First-principles data

CuGaSe₂ (space group No. 123) | PBE | formation energy per atom -0.24 eV/atom [measured: CuGaSe2 (I-42d): formation enthalpy = -316.6 kJ/mol]
ScFe6Sn6 (space group P6/mmm) | SevenNet-0 (machine-learned potential) | formation energy per atom -0.16 eV/atom
Ta₄NbCr₃C₄ (space group No. 6) | r²SCAN+rVV10 (remark: doubtful: it includes the strain energy of another functional's geometry) | formation energy per atom -0.33 eV/atom
Th₂N₂Te (space group No. 139) | r2SCAN | formation energy per atom -2.09 eV/atom